Computed values

At the rev-vdW-DF2//r2SCAN+rVV10 level, the etch step CF4(g) → CF3 (on 1 Au) + F (on 3 Au) (CF4 breaking its C-F bond) on bare Au(111) (1.16 nm² cell) (remark: not checked against measurements) shows a forward activation barrier starting from the adsorbed reactant of 2.66 eV, a transition state energy with respect to the separated reactants of 2.53 eV, an activation barrier in the reverse direction of 1.21 eV and an overall barrier (largest rise from any state to a later one) of 2.66 eV. According to DD-PBE0 + transition-state theory with r2SCAN prefactors, V_O defect in amorphous In-Ga-Zn oxide, In/Ga/Zn = 3/2/1 (averaged over sites) (remark: a learned potential made the glass; not checked against measurements; leaves out hops that are too fast for the theory, which lowers the mean) has a log10(rate/s⁻¹) at T = 100 °C, vacancy migration by the lowest-barrier single hop, charge +2 of 3.9. According to PBEsol, the band of the antisymmetric Si-O stretch of O bonded to two Si (one mode per cell) at the reacting site after the step O-SiMe3* + SiCl4 → O-SiCl3* + SiMe3Cl (earlier: SiMe3(NMe2) binds at O-H and loses NMe2 as HNMe2) on α-cristobalite SiO₂(101) slab bearing 4.9 single silanols (≡Si-OH) per square nanometer of surface (1.6 nm² per periodic cell) (remark: the product may have lower forms) has an average bond length for the stretching mode of 1.620 Å. According to HSE06, Zn on Ga's site next to interstitial Li in beta-Ga2O3 (C2/m) (charge +2, spin 1, on the Ga site with 4 O at a mean 1.84 Å, about Cs symmetry, nucleus: O with 3 Ga at 1.86 to 1.99 Å, 2.43 Å from the atom with the most spin, mean of 2 alike) has a p contribution to the site's PAW-sphere spin magnetisation of 0.152 electrons. According to optB86b-vdW on r2SCAN geometries, vacancy-mediated migration of Ir in ScAl (Pm3̄m) (substituting for Al, as a complex with a vacant Al site) (remark: not checked against measurements; the whole cell distorts, so it may depend on the cell's size; an upper bound; activation energies built on it missed their lab check) has a 3D migration barrier of 2.62 eV and an E_saddle,max (solute hops) − E_min (solute–vacancy pair) of 2.57 eV. At the HSE06-D3(BJ)//r2SCAN+rVV10 with a CCSD(T) cluster correction level, the etch step (*Si)(*SiH)2Si• + CH3F(g) → (*Si)(*SiH)2SiF + CH3(g) (the dangling bond taking F from CH3F) on Si(110), with one H on each top Si atom (1.25 nm² cell) (remark: this method missed its lab check on barriers; semilocal DFT tends to lower or remove radicals' barriers) shows an E(TS) − E(adsorbed reactants) of 1.13 eV, a TS energy relative to isolated reactants of 0.99 eV, a reverse barrier from the adsorbed products of 2.09 eV and a max(E_later − E_earlier) over all pairs of states on the reaction pathway, desorption included of 1.13 eV. According to HSE06, a substitutional Si impurity at the B site (SiB) in c-BN (charge state 0, total spin 1/2, approximate point group C3v) (remark: this charge is never the stable one; the cell is far too small for this state) has a total boron spin population of 0.69 electrons, a total nitrogen spin population of 0.26 electrons and a total silicon spin population of 0.04 electrons. At the r2SCAN+rVV10 level, the band of the O-H stretch of OH bonded to Hf (one mode per cell) at the reacting site before the step O-H* + AlMe3 → O-AlMe2* + CH4 on hydroxyl-terminated monoclinic HfO₂(1̄11) with 2.3 terminal and 2.3 bridged OH per nm² (1.3 nm² per periodic cell) (remark: not checked against measurements) shows an IR intensity per cell with the field normal to the surface of 13 km/mol. According to PBEsol, the band of the symmetric Mo-N stretch of N bonded to two C and two Mo (mixed with the motion of the slab's own bonds; one mode per cell) at the reacting site before the step NMe2* → MeN=CH2* + H* (earlier: NMe2 is adsorbed alone) on bare Mo(110) (1.1 nm² cell) has an average bond length for the stretching mode of 2.185 Å. At the rev-vdW-DF2 on r2SCAN+rVV10 geometries level, the reaction Ga-O + HCl → Ga-Cl + H-O of one molecule with one Ga-O bond in glassy InGaZnO₄ (typical-bond average, N = 3) (remark: the same calculation in r2SCAN+rVV10 missed its lab check on reaction energies; a learned potential made the glass; the search is unsure in glasses with a metal; many such bonds gave no path; at some sites the attacked bond doesn't fully break; at some sites it includes a lasting rearrangement of the glass) shows an overall reaction energy from the free gas molecule and guest-free glass to the product (negative if downhill) of 1.51 eV. At the PBEsol on HSE06 geometries level, the F-Ti pair (Fᵢ–Ti(Si)) in 4H-SiC (4H polytype, charge 0, spin 1/2, on the quasi-cubic site of Si, about Cs symmetry, nucleus: Ti with 1 F at 1.87 Å, 4 C at 1.99 to 2.20 Å and 3 Si at 2.53 to 2.58 Å, part of the defect and with the most spin) (remark: not checked against measurements; this charge is never the stable one) shows a C_Q(⁴⁷Ti) of -16.1 MHz. According to HSE06 on r2SCAN+rVV10 geometries, antipolar Pbca-ZrO₂ with 6.25% of the host cations replaced by lutetium and 1.56% of the oxygen sites left vacant to compensate (lattice-matched to the polar phase's (001) plane under 0% biaxial strain, own minimum-energy orientation, cation disorder from a single Zr₃₀Lu₂O₆₃ SQS) (remark: not checked against measurements) has a relative energy (polar Pca2_1 film = 0) of -1.8 meV per formula unit. According to HSE06, Ir at an interstitial site (Irᵢ) in alpha-GaN (charge +2, spin 1/2, about Cs symmetry, nucleus: Ga with 4 N at 1.89 to 2.12 Å and 1 Ir at 2.54 Å, 2.54 Å from the atom with the most spin) (remark: this charge is never the stable one; the isotropic part lacks core polarization) has a ⁶⁹Ga principal hyperfine coupling constant (smallest in magnitude) of -50.2 MHz, an intermediate-magnitude principal value of the ⁶⁹Ga hyperfine tensor of -54.0 MHz and a largest-magnitude principal value of the ⁶⁹Ga hyperfine tensor of -55.8 MHz. At the ωB97X-D3(BJ) level, the product complex of the gas-phase reaction Ta(N(CH3)2)5 + SiH3OH → Ta(N(CH3)2)4(OSiH3) + HN(CH3)2 (singlet; second reactant: a molecular model of a lone silanol, in its smallest model; surface modeled: silica) shows a d(Ta–N) for the bond broken by the reaction of 2.46 Å, a MBO of the Ta–N bond that breaks in the reaction of 0.31, a d(H–O) for the bond broken by the reaction of 2.21 Å, a MBO of the H–O bond that breaks in the reaction of 0.00, a tantalum–oxygen distance for the bond that the reaction forms of 2.01 Å and a tantalum-oxygen bond order from Mayer analysis for the bond that the reaction forms of 0.78. According to r2SCAN, the Mn_Ni substitution at the CSL Σ9 (221)[11̄0] symmetric tilt boundary in NiAl (CsCl structure) (on the Ni site under the strongest compression, 1 solute/0.74 nm²) (remark: not checked against measurements) has an E_seg relative to a substitutional site in bulk NiAl (negative if bound) of -0.44 eV. At the r2SCAN+rVV10 level, one Cr adatom at the triangular-microfaceted B step of the Al(111) surface (remark: this method missed its lab check on barriers; the adatom is metastable, as it's lower once it enters or rearranges the surface; it may sink or react before it hops) shows an upper-terrace diffusion barrier (hopping) of 0.036 eV, an energy barrier for hops parallel to the step, at its lower edge of 0.434 eV, a step-down diffusion barrier via the hopping mechanism, relative to the upper-edge site of 0.348 eV, an Ehrlich–Schwoebel barrier for hopping (step-descent saddle energy minus terrace saddle energy) of 0.322 eV, an energy barrier for an adatom at the upper step edge to descend by exchange with a step-edge atom of 0.024 eV and a Schwoebel barrier for exchange at the step edge (descent saddle less terrace saddle) of -0.003 eV. According to r2SCAN+rVV10, Bi on Se's site in orthorhombic Sb2Se3 (Pnma) (on the 4c site with 3 Sb neighbours at a mean 2.87 Å) has a d_NN(Bi–Se) at q = +1 of 2.78 Å, a displacement of Bi from the lattice site in charge state +1 of 0.73 Å, a d_NN(Bi–Sb) at q = -1 of 2.93 Å and a displacement of Bi from the lattice site in charge state -1 of 0.23 Å. At the PBEsol on HSE06 geometries level, the Zr-C pair (ZrAl–CAl) in sapphire (Al₂O₃) (charge +1, spin 1/2, about C3 symmetry, nucleus: Al with 6 O at 1.77 to 2.21 Å, 3.0 Å from the atom with the most spin, mean of 3 alike) (remark: this charge is never the stable one; the sign means little, as η is near 1) shows a ²⁷Al quadrupolar coupling constant of -7.01 MHz. According to ωB97X-D3(BJ), an intermediate of the gas-phase ligand exchange RuCl4 + AlI3 → RuCl3I + AlClI2 (singlet, with both the old and the new bonds) (remark: spin-contaminated) has an aluminum–chlorine distance for the bond that the reaction forms of 2.17 Å and an aluminum-chlorine bond order from Mayer analysis for the bond that the reaction forms of 0.86. At the LAK on r2SCAN geometries level, a Zn atom (bonded to 4 O; to 5 O without the defect; 3.59 Å from the defect) at an O vacancy (charge +2; the missing O was bonded to 2 In and 2 Zn; nearest metals In at 2.4 Å, In at 2.4 Å, Zn at 2.5 Å, Zn at 2.5 Å and Zn at 2.8 Å) in amorphous In-Zn mixed oxide with a molar In-to-Zn ratio of 1:2 (remark: such values missed their lab check; a learned potential made the glass; includes a lasting rearrangement of the glass) shows a ⁶⁷Zn C_Q of 16.0 MHz. According to r2SCAN with a full core hole, an O atom (neighbours Ga at 1.85 Å (which has 5 O), In at 2.10 Å (5 O), In at 2.15 Å (6 O), Zn at 2.38 Å (5 O)) in a-InGaZnO (In:Ga:Zn = 1:1:2) (quenched, defect-free, sample ID 5, 1 eV broadening applied, energy calibrant: measured ZnO peak) (remark: not checked against measurements; a learned potential made the glass) has an oxygen K-edge photoabsorption cross section at peak 1 of 3 of 0.87 Mb, a σ_abs at O K-edge peak 2 of 3 of 1.18 Mb and a photoabsorption cross-section σ at the 3rd of 3 O K-edge peaks of 0.75 Mb. According to optB88-vdW on rev-vdW-DF2 geometries, an ordered monolayer of the thiol C12H26S (R-SH → RS* + ½ H2, R = dodecyl) on bare Pd(111) (remark: not checked against measurements; r2SCAN+rVV10's magnetism here may be an artefact; a small difference, which magnifies errors) has a ΔE_rxn per additional molecule for a coverage change from 3.81 to 4.36 nm⁻² (exothermic if negative) of -2.4 eV and a ΔE_rxn per additional molecule for a coverage change from 4.36 to 5.09 nm⁻² (exothermic if negative) of -1.4 eV. At the B3LYP-D4/C-PCM with no outer waters level, [Ti(C₂O₄)(H₂O)₄]⁺(aq) (octahedral, doublet, ligand bound by 2 carboxyl O; ligand, in any protonation state: oxalate) shows a shortest Ti–O(carboxyl) bond length of 1.983 Å, a maximum Ti–O(carboxyl) bond distance of 2.028 Å, a shortest Ti–O(water) distance of 2.075 Å and a longest Ti–O(aqua) distance of 2.105 Å. At the PBEsol ΔSCF on r2SCAN+rVV10 geometries level, a Cl atom (in Cl5Si2; bonded to Si; one of 5 alike) of the adsorbed product of the step O-H* + Si2Cl6 → O-Si(SiCl3)Cl2* + HCl (SiCl3 = trichlorosilyl) on Ge(100)-(2×1), with one OH and one H on each dimer, and every OH on the same side of the row (coverage 0.78 per nm²) (remark: not checked against measurements; the product may have lower forms) shows a chemical shift ΔE_b of the chlorine 2p3/2 binding energy relative to chlorine bonded to silicon in Si₂Cl₆ vapour of -1.19 eV. At the rev-vdW-DF2//r2SCAN+rVV10 level, the removal of one surface atom as ZrF4(g) on restructured clean m-ZrO₂(001) after adsorption of 8.4 HF molecules per nm² (1.07 nm² slab cell) (remark: not checked against measurements; a rebuilt layer, which a real surface needn't reach; an upper bound) shows a lowest removal energy found among the sites, with any ligands supplied by the surface of 3.49 eV. According to RPBE, PdSi (Pnma) (MnP structure with b < a < c, under uniaxial tensile stress in the [100] direction) (remark: the same calculation in r2SCAN missed its lab check; in r2SCAN an instability sets in before the peak) has an ideal tensile strength (ITS, first local maximum in true stress) of 12.8 GPa. According to RPBE, diffusion of the pair of substitutional C and a vacancy on N sites along the Σ3 (111)[1-10] symmetric tilt grain boundary in rock-salt TiN (remark: not checked against measurements) has an energy barrier to migration along [11̄0] of 3.65 eV, an energy barrier to migration along [112̄] of 3.65 eV, an excess migration barrier over bulk for the easiest direction of -0.48 eV and a migration barrier in the easiest direction minus the bulk's, plus the segregation energy of -0.62 eV. According to r2SCAN, an O atom (bonded to 2 Ga and 1 Zn; 2.68 Å from the defect) at interstitial H (charge -1; as a hydroxyl; nearest metals Zn at 2.4 Å, Ga at 2.4 Å, Zn at 2.4 Å, Zn at 2.6 Å and Ga at 3.2 Å) in amorphous Ga-Zn mixed oxide with a molar Ga-to-Zn ratio of 1:1 (remark: not checked against measurements; a learned potential made the glass; metals trap two of the electrons; includes a lasting rearrangement of the glass; without the cell's charged background, about 0.2 eV higher per unit of positive charge; with the core hole its sign may differ) has an initial-state O 1s core-level binding energy shift relative to the O average in the defect-free film of 0.02 eV and an O 1s binding energy shift in the initial-state approximation, relative to the same atom without the defect of -0.05 eV. According to r2SCAN+rVV10, a substitutional Sr impurity at the Mo site (SrMo) in 3R-MoS₂ (R3m) (remark: the spin is unsure; this charge state isn't settled) has a m_loc(Sr), q = 0, PAW-sphere projection of 0.07 μB. According to r2SCAN+rVV10, an unsupported 8-cation-layer (101) slab cleaved from ferroelectric o-Hf₀.₅Zr₀.₅O₂ (Pca21) (c-axis polar, Hf and Zr planes alternating, in-plane biaxial strain of +1.5%, 1 × (OH⁻ on +P, H⁺ on −P) per 38 Å² cell) (remark: not checked against measurements) has a CN_eff (cation layer 1 from the polarization's positive face) of 5.6, a CN_eff (cation layer 2 from the polarization's positive face) of 6.3, a CN_eff (cation layer 3 from the polarization's positive face) of 6.8, a CN_eff (cation layer 4 from the polarization's positive face) of 6.8, a CN_eff (cation layer 5 from the polarization's positive face) of 6.8 and a CN_eff (cation layer 6 from the polarization's positive face) of 6.7. According to HSE06 on r2SCAN geometries, an O atom (bonded to 1 In and 3 Zn; 3.16 Å from the defect) at an O vacancy (charge +2; the missing O was bonded to 4 Zn; nearest metals Zn at 2.2 Å, Zn at 2.2 Å, Zn at 2.3 Å, Zn at 2.6 Å and In at 2.9 Å) in amorphous In-Zn mixed oxide with a molar In-to-Zn ratio of 1:5 (remark: such values missed their lab check; a learned potential made the glass) has a C_Q(¹⁷O) of 2.79 MHz. According to B3LYP-D4/C-PCM, the first intermediate in the aqueous cleavage of the Si-O bond of Si(OSiH3)3-OSiH3 (a cluster model of SiO2) by HF with HCl (3 further explicit waters, etchant at 1 mol/L, its parts already together, associative path; at this point: adduct) has a d(Si–O) for the bond to the leaving group of 1.775 Å, an interatomic distance between Si and F in the new bond of 1.751 Å and an entering group–reaction centre–leaving group bond angle of 179 °.